With r2SCAN+rVV10, we obtain for titanium cluster containing 5 atoms, supported on silver(111) (lowest-energy 2D structure, lying flat) a shortest Ti-Ti internuclear distance in the cluster of 2.44 Å, a min. distance to a surface silver atom of 2.71 Å, a q<sub>B</sub>(cluster) of 2.59 e, a total Hirshfeld spin moment of the cluster of 0.2 μB and a cluster–substrate binding energy excluding the relaxation of the detached cluster (positive = bound) of 9.04 eV.